Calculated properties

r²SCAN molecular dynamics gives one impact of a neutral 14.3 eV Xe atom on clean Pt(111) surface (approach at 45° from perpendicular, extrapolated incoming path passing two first-layer Pt atoms at 1.69 and 0.41 Å, target temperature 0 K, depth increasing inward from the highest host atom) (remark: one trajectory, not a mean) a depth of the impinging particle after 77.5 fs of simulation time of -1.92 angstrom, a depth of the impinging particle after 91.4 fs of simulation time of -1.78 angstrom, a depth of the impinging particle after 128.8 fs of simulation time of -2.03 angstrom, a depth of the impinging particle after 165.8 fs of simulation time of -2.83 angstrom, a depth of the impinging particle after 202.2 fs of simulation time of -3.65 angstrom and a depth of the impinging particle after 238.6 fs of simulation time of -4.47 angstrom.
r²SCAN molecular dynamics predicts that one impact of a neutral 5 eV F atom on bare monoclinic HfO2(-111) (incident along the normal, aimed at a point 0.1 Å from the highest Hf atom, on a line that passes 1.69 Å from O at the top and 0.10 Å from Hf 0.9 Å below the top, slab at 0 K, depths below the host's highest atom, negative above it) (remark: one trajectory, not a mean) has a depth of the impinging particle after 1.2 fs of simulation time of -3.06 angstrom, a depth of the impinging particle after 9.9 fs of simulation time of -2.43 angstrom, a depth of the impinging particle after 18.3 fs of simulation time of -1.80 angstrom, a depth of the impinging particle after 26.2 fs of simulation time of -1.16 angstrom, a depth of the impinging particle after 34.9 fs of simulation time of -0.60 angstrom and a depth of the impinging particle after 38.9 fs of simulation time of -0.66 angstrom.
r²SCAN molecular dynamics gives one impact of a neutral 25 eV He atom on clean W(100) surface (normal incidence, impact parameters 1.87 and 1.94 Å to two top-layer W atoms, slab at 0 K, depth measured from the topmost host atom, positive inward) (remark: one trajectory, not a mean) a depth of the impinging particle after 0.4 fs of simulation time of -2.97 angstrom, a depth of the impinging particle after 2.3 fs of simulation time of -2.32 angstrom, a depth of the impinging particle after 4.1 fs of simulation time of -1.67 angstrom, a depth of the impinging particle after 6.1 fs of simulation time of -1.02 angstrom, a depth of the impinging particle after 8 fs of simulation time of -0.38 angstrom and a depth of the impinging particle after 10.2 fs of simulation time of 0.27 angstrom.
r²SCAN molecular dynamics gives one impact of a neutral 25 eV Ar atom on dimerized Si(100) (2×1) with a single H chemisorbed on every dimer atom (incident along the normal, aimed at a point 0.1 Å from the middle of the widest gap between the top atoms, on a line that passes 1.91 Å from Si 1.2 Å below the top and 0.15 Å from Si 2.5 Å below the top, slab at 0 K, depths below the host's highest atom, negative above it) (remark: the slab is thin for this impact; one trajectory, not a mean) a depth of the impinging particle after 39.9 fs of simulation time of 1.09 angstrom, a depth of the impinging particle after 41.8 fs of simulation time of 1.19 angstrom, a depth of the impinging particle after 166.4 fs of simulation time of 2.22 angstrom, a depth of the impinging particle after 291.8 fs of simulation time of 3.09 angstrom, a depth of the impinging particle after 417.2 fs of simulation time of 3.77 angstrom and a depth of the impinging particle after 542.6 fs of simulation time of 3.41 angstrom.
r²SCAN molecular dynamics predicts that one impact of a neutral 25 eV Ar atom on monolayer MoS2 (perpendicular incidence, nominal impact point 0.1 Å from the midpoint of the top layer's widest interatomic gap, incidence axis 1.73 and 1.87 Å from S atoms in that layer, T_s = 0 K, depth zero at the host's topmost atom and increasing into the bulk) (remark: one trajectory, not a mean) has a depth of the impinging particle after 1.2 fs of simulation time of -3.27 angstrom, a depth of the impinging particle after 7.1 fs of simulation time of -2.62 angstrom, a depth of the impinging particle after 13.1 fs of simulation time of -1.97 angstrom, a depth of the impinging particle after 19.3 fs of simulation time of -1.33 angstrom, a depth of the impinging particle after 26.5 fs of simulation time of -0.69 angstrom and a depth of the impinging particle after 39.1 fs of simulation time of 0.05 angstrom.
r²SCAN molecular dynamics gives one impact of a neutral 14 eV Ar atom on graphite(0001) surface (approach at 60° from perpendicular, extrapolated incoming path passing two first-layer C atoms at 1.80 and 0.95 Å, target temperature 0 K, depth increasing inward from the highest host atom) (remark: one trajectory, not a mean) a depth of the impinging particle after 1.3 fs of simulation time of -3.42 angstrom, a depth of the impinging particle after 9.2 fs of simulation time of -3.10 angstrom, a depth of the impinging particle after 17.1 fs of simulation time of -2.77 angstrom, a depth of the impinging particle after 25.1 fs of simulation time of -2.46 angstrom, a depth of the impinging particle after 33.4 fs of simulation time of -2.19 angstrom and a depth of the impinging particle after 42 fs of simulation time of -1.99 angstrom.
r²SCAN molecular dynamics gives one impact of a neutral 25 eV H atom on bare Cu(111) (incident along the normal, on a line that passes 0.71 Å from Cu at the top and 1.90 Å from Cu at the top, slab at 0 K, depths below the host's highest atom, negative above it) (remark: the slab is thin for this impact; one trajectory, not a mean; leaves out the loss to the electrons, which may be larger) a depth of the impinging particle after 26.6 fs of simulation time of 10.69 angstrom.
r²SCAN molecular dynamics predicts that one impact of a neutral 15 eV Ar atom on rearranged form of amorphous SiO2 with F (projectile launched perpendicular to the surface, aimed to miss fluorine 1.4 Å deep by 0.56 Å and silicon 2.3 Å deep by 0.92 Å, 0 K substrate, depths taken from the highest host atom, negative above it) (remark: one trajectory, not a mean; a learned potential made the glass) has a depth of the impinging particle after 1.3 fs of simulation time of -1.83 angstrom, a depth of the impinging particle after 8.9 fs of simulation time of -1.18 angstrom, a depth of the impinging particle after 16.7 fs of simulation time of -0.54 angstrom, a depth of the impinging particle after 23.8 fs of simulation time of -0.03 angstrom, a depth of the impinging particle after 27.8 fs of simulation time of 0.17 angstrom and a depth of the impinging particle after 47.5 fs of simulation time of 0.72 angstrom.